Simulation summary

Ta3Mo5 in Pmmm
functional: MS2
E_form: -0.12 eV/atom

ordered Sn0.375Si0.625 in P3m1
functional: PET-OMAD-S (machine-learned potential)
E_form: 0.15 eV/atom

Ni3Cu3Sb2 in Pmm2
functional: PET-OMat-S (machine-learned potential)
E_form: -0.03 eV/atom

Ba2ScTaO6 in P4/mmm
functional: PBE
E_form: -3.13 eV/atom

ordered Ge0.875Si0.125C in P3m1
functional: rSCAN
remark: doubtful: it includes the strain energy of another functional's geometry
E_form: 0.70 eV/atom

Ge6SSe5 in C2/m
functional: PW91
E_form: -0.27 eV/atom

aluminum antimonate in P3_121
functional: PBEsol
E_form: -1.93 eV/atom

TaMoRu3Co3 in P4mm
functional: MACE-MPA-0 (machine-learned potential)
E_form: -0.06 eV/atom

ScVMnOs in F-43m
functional: SevenNet-0 (machine-learned potential)
E_form: -0.19 eV/atom

Pb2Si6CGe7 in P3m1
functional: PET-OMat-S (machine-learned potential)
E_form: 0.32 eV/atom

Cd2MgSeTe2 in P3m1
functional: r²SCAN+rVV10
remark: doubtful: it includes the strain energy of another functional's geometry
E_form: -0.75 eV/atom

MoSTe in R3m
functional: LDA
remark: doubtful: it includes the strain energy of another functional's geometry
E_form: -0.65 eV/atom